{"formula": "HfWO5", "sg": "I4mm", "case": "at 3 GPa", "xc": "LAK", "remark": "doubtful", "hole effective mass (harmonic mean over directions) [mₑ]": 1.585}
{"formula": "NbMnSi", "sg": "P-62m", "xc": "DFT-PBE", "magnetization M [Bohr magnetons per atom]": 0.23}